Computed values

scalar-relativistic PBE0 predicts that a two-atom system of uncharged Ar and Ni in free space (zero of energy at infinitely separated atoms, lowest electronic state obtained) (remark: not checked against measurements) has an interaction energy at a separation of 1.8 Å of 1.744 eV, an interaction energy at a separation of 2 Å of 0.832 eV, an interaction energy at a separation of 2.2 Å of 0.383 eV, an interaction energy at a separation of 2.4 Å of 0.202 eV, an interaction energy at a separation of 2.6 Å of 0.119 eV and an interaction energy at a separation of 2.8 Å of 0.070 eV. PBEsol gives randomly placed interstitial C atoms in W (Im-3m) (3.0 per 100 lattice sites) a typical C–C NN distance of 4.84 Å, a typical shortest C–W distance for each C atom of 1.95 Å and a typical W–W NN distance of 2.70 Å.